First-principles data

tetragonal Rh5Cu4 [I4/mmm] by MACE-MPA-0 (machine-learned potential) -> bulk modulus B_0 182 GPa